Simulation summary

Within ωB97M-V//r2SCAN+rVV10, PH3 on GaN(10-10) with every surface Ga bonded to one F and every surface N bonded to one H (coverage 1.01 per nm², intact) (remark: not checked against measurements) is found to have an adsorption energy (negative if bound) of -0.45 eV.
Within rev-vdW-DF2, SiI3N(CH3)2 adsorbed on the Si/Ti-terminated Ti5Si3(0001) surface (remark: this method missed its lab check; the program warned about an electronic state) is found to have an adsorption energy E_ads (negative = bound) of -2.00 eV and a ΔE_form against gas-phase CH4, NH3, SiH4, HI and H2 of -2.66 eV.
CO adsorbed on GaAs(100)-(2×2), ending in As dimers with one H each (coverage 0.78 per nm², intact) was studied in HSE06-D3//r2SCAN+rVV10 (remark: not checked against measurements), where its adsorption energy (negative if bound) equals -0.25 eV.
SiH3Cl adsorbed on the Cl-precovered (6.9 nm⁻²), Ni/Si-terminated NiSi(111) surface (1.16 nm² cell) was studied in rev-vdW-DF2 (remark: this method missed its lab check on clean surfaces), where its adsorption energy E_ads (negative = bound) equals -0.33 eV and its coverage-induced change in adsorption energy from the clean surface (positive if weaker) equals 0.02 eV.
acetic acid adsorbed on bare β-Si3N4(10-10) (coverage 0.76 per nm², intact) was studied in RPBE-D3//r2SCAN+rVV10 (remark: not checked against measurements; at best metastable, as a reacted form is lower in r2SCAN+rVV10; a bond of the surface opens), where its adsorption energy (negative if bound) equals -2.42 eV.
Within RPBE//rev-vdW-DF2, HI adsorbed on Al-terminated γ-TiAl(110) precovered with 7.3 I per nm² (1.37 nm² cell) (remark: the same calculation in rev-vdW-DF2 missed its lab check on clean surfaces; the surface itself rearranges; the layer rearranges into a lower form than its reference; the layer has a lower arrangement that the search missed; the search may have missed a lower arrangement of the layer; may include a further rebuilding of the surface) is found to have an adsorption energy E_ads (negative = bound) of 0.14 eV and a coverage-induced change in adsorption energy from the clean surface (positive if weaker) of 0.12 eV.
AlHF2 adsorbed on Al-terminated NiAl(100) was studied in RPBE//rev-vdW-DF2 (remark: the same calculation in rev-vdW-DF2 missed its lab check), where its adsorption energy E_ads (negative = bound) equals -1.89 eV and its E_form (ref. Al(s), HF(g), H2(g)) equals -3.97 eV.
Within HSE06-D3//r2SCAN+rVV10, WCl5 adsorbed on amorphous Al2O3 with 7.2 F per nm² (coverage 0.90 per nm², intact) (remark: not checked against measurements; partly dissociated, with a bond stretched by over 18%; one small patch, and a learned potential made the glass; the surface is metastable, as it has a lower form; a bond of the surface opens) is found to have an adsorption energy (negative if bound) of -2.45 eV.
Within rev-vdW-DF2//r2SCAN+rVV10, MoF6 on the fluorinated anatase TiO2(101) surface, terminal F 5.2 nm⁻², bridging F 5.2 nm⁻² (coverage 0.86 per nm², intact) (remark: not checked against measurements) is found to have an adsorption energy (negative if bound) of -0.21 eV.
adsorbed CH3F on Rh(100) was studied in RPBE//rev-vdW-DF2 (remark: the same calculation in rev-vdW-DF2 missed its lab check), where its adsorption energy E_ads (negative = bound) equals 0.12 eV and its formation energy referenced to gas-phase CH4, HF and H2 equals 1.33 eV.
Within RPBE-D3//r2SCAN+rVV10, SiF4 on the (111) face of fluorinated bixbyite Y2O3 with 3.1 bridging F/nm² (coverage 0.52 per nm², intact) (remark: not checked against measurements) is found to have an adsorption energy (negative if bound) of -1.33 eV.
Within r2SCAN+rVV10//rev-vdW-DF2, an AlCl3 adsorbate on Al-terminated Al3Ta(110) bearing 15.1 F atoms nm⁻² (1.4 nm² cell) (remark: the same calculation in rev-vdW-DF2 missed its lab check on clean surfaces; the surface itself rearranges; the layer rearranges into a lower form than its reference; it may split as it lands; the search may have missed a lower arrangement of the layer; may include a further rebuilding of the surface) is found to have an adsorption energy E_ads (negative = bound) of -1.61 eV.
aniline adsorbed on clean InAs(110) (coverage 0.64 per nm², intact) was studied in RPBE-D3//r2SCAN+rVV10 (remark: the same calculation in r2SCAN+rVV10 missed its lab check), where its adsorption energy (negative if bound) equals -0.99 eV.
AlH3(N(CH3)3) adsorbed on Al/Co-terminated CoAl(110) precovered with 14.3 Al per nm² (0.91 nm² cell) was studied in optB88-vdW//rev-vdW-DF2 (remark: the same calculation in rev-vdW-DF2 missed its lab check on clean surfaces), where its adsorption energy E_ads (negative = bound) equals -1.74 eV.
Within HSE06-D3//r2SCAN+rVV10, C2H6 on hydroxylated β-Ga2O3(010) carrying 5.8 on-top and 5.8 bridging OH groups per square nanometre (coverage 0.73 per nm², intact) (remark: not checked against measurements) is found to have an adsorption energy (negative if bound) of -0.33 eV.
Within RPBE//rev-vdW-DF2, Ti(N(CH3)2)2Cl2 adsorbed on Si-terminated C54-TiSi2(111) precovered with 7.3 CH3 per nm² (1.36 nm² cell) (remark: the same calculation in rev-vdW-DF2 missed its lab check on clean surfaces; the surface itself rearranges; the layer rearranges into a lower form than its reference; an adsorbed state may be short-lived; the layer has a lower arrangement that the search missed; may include a further rebuilding of the surface) is found to have an adsorption energy E_ads (negative = bound) of 0.33 eV.
Within r2SCAN+rVV10//rev-vdW-DF2, a SiH2Cl2 adsorbate on Si-terminated NbSi2(10-12) bearing 16.9 Nb atoms nm⁻² (1.53 nm² cell) (remark: the same calculation in rev-vdW-DF2 missed its lab check on clean surfaces; the surface itself rearranges; an adsorbed state may be short-lived; it may split as it lands; the layer has a lower arrangement that the search missed; the layer is metastable) is found to have an adsorption energy E_ads (negative = bound) of -3.54 eV.
CH3CHCHC(CH3)O* on Al-terminated Ni2Al3(10-11) was studied in rev-vdW-DF2 (remark: this method missed its lab check), where its adsorption energy E_ads (negative = bound) equals -3.18 eV and its formation energy referenced to gas-phase CH4, H2O and H2 equals 2.22 eV.
Al(N(CH3)2)3 adsorbed on Al-terminated RuAl(100) precovered with 3.1 N(CH3)2 per nm² (1.61 nm² cell) was studied in optB88-vdW//rev-vdW-DF2 (remark: the same calculation in rev-vdW-DF2 missed its lab check on clean surfaces; the layer rearranges into a higher form than its reference, and a lower one may exist; the search may have missed a lower arrangement of the layer), where its adsorption energy E_ads (negative = bound) equals -2.48 eV and its coverage-induced change in adsorption energy from the clean surface (positive if weaker) equals 0.57 eV.
NO on CO-precovered Ir(111) (7.8 CO/nm²) (1.03 nm² cell) was studied in rev-vdW-DF2 (remark: this method missed its lab check on clean surfaces), where its adsorption energy E_ads (negative = bound) equals -1.84 eV and its coverage-induced change in adsorption energy from the clean surface (positive if weaker) equals 0.40 eV.
Within r2SCAN+rVV10//rev-vdW-DF2, Ru(Me-amd)2(CO)2 adsorbed on Ru(10-15) precovered with 17.7 Si per nm² (1.69 nm² cell, Me-amd: N,N'-dimethylacetamidinate) (remark: the same calculation in rev-vdW-DF2 missed its lab check on clean surfaces; the layer is metastable) is found to have an adsorption energy E_ads (negative = bound) of -2.96 eV.
atomic Cl adsorbed on Si-terminated PtSi(011) (axes b < a < c) precovered with 3.8 CH2CHCH2 per nm² (1.58 nm² cell) was studied in r2SCAN+rVV10//rev-vdW-DF2 (remark: the same calculation in rev-vdW-DF2 missed its lab check on clean surfaces), where its adsorption energy E_ads (negative = bound) equals -3.64 eV and its coverage-induced change in adsorption energy from the clean surface (positive if weaker) equals 0.36 eV.
AlI3_ad on the RhAl(110) facet terminated by both Al and Rh and already bearing CH2CHCH2 at a surface density of 3.0 nm⁻² (1.01 nm² cell) was studied in optB88-vdW//rev-vdW-DF2 (remark: the same calculation in rev-vdW-DF2 missed its lab check on clean surfaces), where its adsorption energy E_ads (negative = bound) equals -2.34 eV.
Co(acac)3 adsorbed on Co/Si-terminated CoSi(100) precovered with 20.5 Co per nm² (1.56 nm² cell, acac: acetylacetonate) was studied in rev-vdW-DF2 (remark: this method missed its lab check on clean surfaces), where its adsorption energy E_ads (negative = bound) equals -2.79 eV and its coverage-induced change in adsorption energy from the clean surface (positive if weaker) equals -0.63 eV.